r2SCAN gives Nb2Al3 (space group Fdd2) a formation energy of -0.37 eV per atom. r2SCAN+rVV10 predicts that a neutral Cu vacancy in CuInTe2 (space group I-42d) (Cu-rich) has a formation energy of 0.14 eV. r2SCAN+rVV10 gives monoclinic O$_{6}$RuY$_{2}$ (space group P2$_{1}$/c, no. 14) a calculated band gap of 0.09 eV. r2SCAN, from the Fermi surface gives tetragonal Al$_{9}$HfTb$_{2}$ (space group P4/mmm, no. 123) a mean plasma frequency of 5.09 eV. r2SCAN+rVV10 predicts that orthorhombic O$_{2}$Rb$_{2}$SSn (space group Cmcm, no. 63) has an electrons' distance to the next band at their edge of 2.40 eV, a holes' least distance to the next band, among the states near their edge of 0.29 eV, a hole mass in the lightest direction of 1.48 mₑ, a hole mass in the heaviest direction of 48.04 mₑ, a distance from the holes' edge to the other spin's of 0.00 eV and a holes' distance to the next band at their edge of 0.39 eV. HSE06 gives trigonal Ba$_{2}$H$_{3}$I (space group P-3m1, no. 164) a calculated band gap of 3.15 eV. a hydrogen-like model (on r2SCAN's band mass) predicts that a Hf-for-Y substitution (HfY) in monoclinic N$_{6}$Sc$_{5}$Y (space group C2/m, no. 12) (remark: a hydrogen-like estimate) has a defect's donor level, below the conduction-band bottom of 0.00 eV and a defect's deepest level, from the nearer band edge of 0.00 eV. r2SCAN+rVV10, harmonic predicts that rhombohedral AgSScSe (space group R3m, no. 160) has a lowest optical phonon at Γ (negative if imaginary) by r2SCAN of 53 cm⁻¹, a highest phonon at Γ without the LO shift by r2SCAN of 352 cm⁻¹, a lowest phonon among the waves that double the cell (negative if imaginary) by r2SCAN of 16 cm⁻¹, a most imaginary phonon (negative, or 0 if there is none) by r2SCAN of 0 cm⁻¹, a top of the phonon spectrum by r2SCAN of 377 cm⁻¹ and a mean phonon frequency by r2SCAN of 165 cm⁻¹. r2SCAN gives the (3 1 0) facet of monoclinic CaFe$_{2}$I$_{8}$ (space group C2/m, no. 12) a surface energy of 0.04 J/m². r2SCAN predicts that monoclinic CuSc$_{2}$Si (space group P2$_{1}$/m, no. 11) (face: (0 1 0)) has a surface energy of the lowest termination of (010) of 1.60 J/m². rev-vdW-DF2 gives monoclinic GeMo$_{16}$O$_{64}$Zr$_{7}$ (space group C2/m, no. 12) a net magnetic moment of 0.00 μB per atom. HSE06 predicts that tetragonal Ag$_{2}$GeMgO$_{4}$ (space group I-4, no. 82) has a mass that the first step gives off as O2 of 4.2 %. HSE06 gives monoclinic Ba$_{7}$CaO$_{72}$Te$_{8}$W$_{16}$ (space group Cm, no. 8) a calculated band gap of 4.22 eV. r2SCAN predicts that tetragonal HfPTi$_{2}$ (space group P4$_{2}$/n, no. 86) has a largest atomic moment of 0.46 μB, a magnetisation of 0.00 T, a size of the spin polarisation at Fermi level of 0.00 % and a lead of parallel spins over the best other order of -13 meV per magnetic atom. r2SCAN+rVV10 predicts that tetragonal As$_{3}$Nd$_{4}$S (space group I4/mmm, no. 139) has a density of 6.59 g/cm³, an energy above competing phases of 0 meV/atom and a states at Fermi level of 0.22 per eV per atom. r2SCAN predicts that rhombohedral Sc$_{2}$SnTe$_{4}$ (space group R-3m, no. 166) has a density of 5.37 g/cm³, an energy above competing phases of 70 meV/atom and a cohesive energy of 3.95 eV/atom. HSE06 predicts that triclinic La$_{7}$Nb$_{24}$O$_{72}$Pt (space group P1, no. 1) has a calculated band gap of 2.44 eV. HSE06 predicts that monoclinic CrF$_{4}$Na$_{2}$ (space group P2$_{1}$/c, no. 14) has a calculated band gap of 3.56 eV. PBEsol predicts that hexagonal BaNbS$_{3}$ (space group P6$_{3}$/mmc, no. 194) has a volume of 22.4 Å³ per atom. r2SCAN predicts that Pd3InSb2 (space group Cmcm) has a bulk modulus of 115 GPa. r2SCAN+U+rVV10 gives the (1 0 0) facet of monoclinic Nb$_{2}$O$_{6}$Pd (space group C2/c, no. 15) an ionization potential of 5.83 eV. HSE06 with spin-orbit coupling gives CsSbO2 (space group C2/c) an excess of the least direct gap over the band gap by HSE06 with spin-orbit coupling of 0.02 eV and a narrowing of HSE06's band gap by spin-orbit coupling of 0.00 eV. r2SCAN predicts that Ca5Ta4O15 (space group P-3c1) has a net magnetic moment of 0.00 μB per atom. r2SCAN predicts that the (11-22) facet of hexagonal B$_{2}$LaNi$_{8}$Sr (space group P6/mmm, no. 191) (spin-paired calculation) has a surface energy of 1.67 J/m².